DFT results

## InGa3Se3S [P3m1], point defect In_{Se}^0 (site 3 of 3), calculated in a cell of 32 atoms
PBE+D3(BJ) results
mean outward NN displacement Δr around the defect: -0.098 Å
maximum host-atom displacement: 0.098 Å

## AuLiTe4 [P2/c]
PET-OMat-S+D3(BJ) (machine-learned potential) results
atomic volume: 27.0 Å^3/atom